We ran PBEsol on Si: silicon with 3 N added, in charge state +1, structure b95073 and found that its energy relative to the starting structure is -0.54 eV.